At the r²SCAN+D3(BJ) level, Bi on the Se site (site 3 of 4) in In8Te3Se4S (space group P3m1, No. 156) (site fraction 1/12) (remark: doubtful: the moment doesn't fit the electron count, so bands are partly filled on this k-mesh) shows a total magnetic moment per cell of 0.556 μ_B and a maximum atom-resolved spin moment of 0.101 μ_B.